At the PBE level, the V_{O}^{0} defect (5-fold site) in rhombohedral LaYAl2O6 in R32 (40 atoms/cell) shows a largest displacement of a host atom of 0.259 angstrom.
At the PBE level, the Cd_{i}^{0} defect in rhombohedral Cd7S5Se2 in R3m (42 atoms/cell) shows a largest displacement of a host atom of 0.419 angstrom.
According to PBEsol, a neutral H interstitial in Sc2PbSnO6 in R3 (30-atom cell) has a largest displacement of a host atom of 0.540 angstrom.
According to PBE+D3(BJ), the In_{i}^{0} defect in trigonal ordered InSe0.75S0.25 in P3m1 (32 atoms/cell) has a largest displacement of a host atom of 0.342 angstrom.
According to PBEsol, the N_{i}^{0} defect in tetragonal Sc2BC2 in I4/mmm (biaxial ε_∥ = -0.75% on (001), 25 atoms/cell) has a largest displacement of a host atom of 0.787 angstrom.
At the r2SCAN level, a neutral Sn vacancy in SnGeSeTe in R3m (28-atom cell) shows a largest displacement of a host atom of 0.223 angstrom.
According to PBEsol, a neutral H interstitial in SnSi5C6 in P3m1 (48-atom cell) has a largest displacement of a host atom of 0.179 angstrom.
According to PBEsol, the Li_{i}^{0} defect in trigonal ordered In0.25Ga0.25Al0.5P in P3m1 (32 atoms/cell) has a largest displacement of a host atom of 0.110 angstrom.
At the PBE level, a neutral Cu interstitial in α-quartz SiO2 in P3121 (27-atom cell) shows a largest displacement of a host atom of 0.416 angstrom.
At the PBEsol level, a neutral Al interstitial in MnZnAl4Te8 in P1 (28-atom cell) shows a largest displacement of a host atom of 0.371 angstrom.
At the PBEsol level, a neutral F interstitial in rock-salt SnTe in Fm-3m (32-atom cell) shows a largest displacement of a host atom of 0.237 angstrom.
At the PBEsol level, the H_{i}^{0} defect in rhombohedral ordered In0.5GaAl0.5O3 in R3 (40 atoms/cell) shows a largest displacement of a host atom of 0.246 angstrom.